First-principles data

Sr₂ZrTaO₆ (space group P1̄), neutral O vacancy defect (VO) (site 1 of 3), simulation box of 30 atoms by PBEsol -> density of states within about 0.4 eV of the Fermi level 0.280 states/eV per atom
ScPd₁₄Au (space group P4/mmm) by r2SCAN+SOC -> density of states within about 0.4 eV of the Fermi level 1.273 states/eV per atom
Be₃Nb (space group R3̄m), vanadium at the Nb position (16-fold site), 1 of 12 replaced by HISS -> density of states within about 0.4 eV of the Fermi level 0.209 states/eV per atom
MnPt₁₄Pd (space group P4/mmm), neutral C interstitial (Cᵢ), simulation box of 32 atoms by PBEsol -> density of states within about 0.4 eV of the Fermi level 1.226 states/eV per atom, spin polarisation near the Fermi level 6.51 %, net spin moment of the cell 8.321 μB, largest spin moment on one atom 3.683 μB
AuSn₃Te₄ (space group R3m) by LDA -> density of states within about 0.4 eV of the Fermi level 0.387 states/eV per atom
SrPtAuIn (space group R3m), neutral Pt vacancy defect (VPt), simulation box of 32 atoms by r2SCAN -> density of states within about 0.4 eV of the Fermi level 0.402 states/eV per atom
Mn6BSi2 (space group P-62m) by PBEsol -> density of states within about 0.4 eV of the Fermi level 0.947 states/eV per atom, spin polarisation near the Fermi level 41.13 %, largest spin moment on one atom 1.859 μB
γ-titanium monoaluminide (space group P4/mmm), Ru at the Ti position (RuTi), doped with 25% ruthenium by r2SCAN -> density of states within about 0.4 eV of the Fermi level 0.743 states/eV per atom
Nb5Te4 (space group I4/m), Ir substituting for Nb (7-fold site), 1 in 15 by HSE06 -> density of states within about 0.4 eV of the Fermi level 0.430 states/eV per atom
MgSc₃Ir₂ (space group P4/mmm) by HSE06 -> density of states within about 0.4 eV of the Fermi level 0.315 states/eV per atom
Cr₈Ni (space group C2/m) by PBEsol -> density of states within about 0.4 eV of the Fermi level 1.174 states/eV per atom
Sc₄HfN₄ (space group R3̄m) by PBEsol -> density of states within about 0.4 eV of the Fermi level 0.341 states/eV per atom
HfRh2Ga (space group I4/mmm), Ni substituting for Rh, 1 in 16 by BEEF-vdW -> density of states within about 0.4 eV of the Fermi level 0.353 states/eV per atom
Pt₂NiCu₉ (space group P3̄m1) by PBEsol -> density of states within about 0.4 eV of the Fermi level 0.601 states/eV per atom, shear modulus (Hill average) 60.70 GPa, Young's modulus (Hill average) 164.8 GPa, elastic constant C11 300.9 GPa, elastic constant C12 149.7 GPa, elastic constant C13 131.2 GPa
Ca₂ScAg₃ (space group P4/mmm) by optPBE-vdW -> density of states within about 0.4 eV of the Fermi level 0.766 states/eV per atom
Sr₂MnCu₃As₄ (space group P4̄m2) by r2SCAN (remark: not the ground state) -> density of states within about 0.4 eV of the Fermi level 0.199 states/eV per atom, spin polarisation near the Fermi level 15.26 %, largest spin moment on one atom 4.251 μB
Ta₂Nb₂Pt₅ (space group Immm) by r2SCAN -> density of states within about 0.4 eV of the Fermi level 0.871 states/eV per atom, energy of mixing from Ta4Pt5 and Nb4Pt5 in the I4/mmm structure -1.547 meV/atom
Sr₅Pb₃F (space group Fmmm), P at the F position (PF), 1 of 4 replaced by PBEsol (remark: doubtful: a label or description may not fit the structure that was computed) -> density of states within about 0.4 eV of the Fermi level 0.543 states/eV per atom
BaLaCuO₄ (space group I4mm) by HSE06 -> density of states within about 0.4 eV of the Fermi level 0.203 states/eV per atom
TaRuCu (space group I4mm), Pt at the Ru position (PtRu), 1 of 9 replaced by r2SCAN -> density of states within about 0.4 eV of the Fermi level 0.575 states/eV per atom
Nb₃B₄ (space group C2/m), Ag at the Nb position (AgNb) (12-fold site), 1 of 15 replaced by HSE06 -> density of states within about 0.4 eV of the Fermi level 0.191 states/eV per atom
RuO₂ (ruthenium oxide) (space group C2/m), N at the O position (NO) (site 1 of 3), 1 of 24 replaced by PBEsol -> density of states within about 0.4 eV of the Fermi level 0.656 states/eV per atom
CaYRhPd (space group F4̄3m), neutral Pd vacancy defect (VPd), simulation box of 32 atoms by vdW-DF2 -> density of states within about 0.4 eV of the Fermi level 0.462 states/eV per atom
LaZrSi (space group P4/nmm) by LAK -> density of states within about 0.4 eV of the Fermi level 1.029 states/eV per atom
Au (gold) (space group C2/m) by PBEsol (remark: doubtful) -> density of states within about 0.4 eV of the Fermi level 0.249 states/eV per atom
NbW₃S₇Se (space group Cm), neutral S self-interstitial (Sᵢ), simulation box of 24 atoms by HSE06+D3(BJ) (remark: doubtful: the cells may differ in a second way, such as a distortion that only some of them made, so their differences needn't come from the stated change) -> density of states within about 0.4 eV of the Fermi level 0.173 states/eV per atom
Ba₂TiTaO₆ (space group Fm3̄m), neutral Ba vacancy defect (VBa), simulation box of 40 atoms by MN12-L -> density of states within about 0.4 eV of the Fermi level 0.191 states/eV per atom
Co₂CuSi₂ (space group P4/mbm), Ga at the Si position (GaSi), 1 of 12 replaced by HSE12 -> density of states within about 0.4 eV of the Fermi level 0.200 states/eV per atom
Ca₂Au₃Zn₄Al (space group C222), Cd at the Zn position (CdZn) (site 1 of 3), 1 of 12 replaced by vdW-DF-cx -> density of states within about 0.4 eV of the Fermi level 0.413 states/eV per atom
Ca₆Sn₂NS (space group Fm3̄m) by PBEsol -> density of states within about 0.4 eV of the Fermi level 0.501 states/eV per atom
BaCuAs (space group P63/mmc) by rMS-RPBEl -> density of states within about 0.4 eV of the Fermi level 0.152 states/eV per atom
ZrTaCSn (space group P-3m1) by PBEsol -> density of states within about 0.4 eV of the Fermi level 0.398 states/eV per atom